r2SCAN+rVV10 run on Be(N3)Cl (No. 52) finished: E_form = -0.42 eV per atom